{"compound": "Ru3Ti", "space_group": "I4/mmm, tetragonal", "method": "PBE+SOC", "volume per atom [A^3/atom]": 14.3}
{"compound": "CO4Zr", "space_group": "I4_1/amd, tetragonal", "method": "DFT-PBEsol", "volume per atom [A^3/atom]": 9.3}